Simulation summary

| formula | system | method | result |
|---|---|---|---|
| gaseous Mo(PhEt)(CO)2 | name: dicarbonyl(ethylbenzene)molybdenum | ωB97X-D3(BJ) | Hirshfeld atomic charge of Mo 0.32 e; Hirshfeld charge on the ethylbenzene ligand -0.01 e; Hirshfeld charge q(CO) of each carbonyl ligand -0.16 e |
| gaseous Mo(EtCp)2H2 | name: bis(ethylcyclopentadienyl)dihydridomolybdenum | ωB97X-D3(BJ) | Hirshfeld atomic charge of Mo 0.35 e; Hirshfeld charge on each ethylcyclopentadienyl ligand -0.07 e; Hirshfeld partial charge of each terminal H ligand at the Mo center -0.10 e |
| gaseous Mo(CNMe)⁻ | quartet, anion of: (methyl isocyanide)molybdenum | ωB97X-D3(BJ) | Hirshfeld atomic charge of Mo -0.48 e; Hirshfeld charge on the methyl isocyanide ligand -0.52 e; Hirshfeld spin population on the Mo atom 3.14; Hirshfeld spin population on the methyl isocyanide ligand -0.14 |
| gaseous MoHCl3⁻ | quartet, anion of: trichlorohydridomolybdenum | ωB97X-D3(BJ) | Hirshfeld atomic charge of Mo 0.35 e; Hirshfeld atomic charge of H -0.16 e; least positive Hirshfeld partial charge among the chlorine atoms -0.42 e; most positive chlorine Hirshfeld atomic charge -0.36 e; Hirshfeld spin population on the Mo atom 2.57; Hirshfeld spin population on the H atom 0.02 |
| gaseous MoCl4(OtBu)⁺ | singlet, rearranged, cation of: (tert-butoxo)tetrachloromolybdenum | ωB97X-D3(BJ) | Hirshfeld atomic charge of Mo 0.85 e; least positive Hirshfeld partial charge among the chlorine atoms -0.03 e; most positive chlorine Hirshfeld atomic charge 0.04 e |
| gaseous Mo(CO)3⁻ | doublet, anion of: tricarbonylmolybdenum | ωB97X-D3(BJ) | Hirshfeld atomic charge of Mo -0.11 e; Hirshfeld charge q(CO) of each carbonyl ligand -0.30 e; Hirshfeld spin population on the Mo atom 0.94; sum of the C and O Hirshfeld spin populations in each carbonyl ligand 0.02 |
| gaseous Mo(PhEt)(CO)2⁺ | doublet, cation of: dicarbonyl(ethylbenzene)molybdenum | ωB97X-D3(BJ) | Hirshfeld atomic charge of Mo 0.47 e; Hirshfeld charge on the ethylbenzene ligand 0.48 e; Hirshfeld charge q(CO) of each carbonyl ligand 0.03 e; Hirshfeld spin population on the Mo atom 0.72; Hirshfeld spin population on the ethylbenzene ligand 0.16; sum of the C and O Hirshfeld spin populations in each carbonyl ligand 0.06 |
| gaseous MoCp2F⁺ | singlet, cation of: bis(cyclopentadienyl)fluoromolybdenum | ωB97X-D3(BJ) | Hirshfeld atomic charge of Mo 0.63 e; Hirshfeld fragment charge of each Cp 0.30 e; Hirshfeld atomic charge of F -0.23 e |
| gaseous MoO2(NEtMe) | name: (ethylmethylamido)dioxomolybdenum | ωB97X-D3(BJ) | Hirshfeld atomic charge of Mo 0.79 e; Hirshfeld charge per O atom -0.41 e; net charge on the NEtMe moiety from Hirshfeld population analysis 0.02 e; Hirshfeld spin population on the Mo atom 0.96; unpaired spin population on each oxygen from Hirshfeld analysis 0.02; NEtMe spin population (Hirshfeld) -0.01 |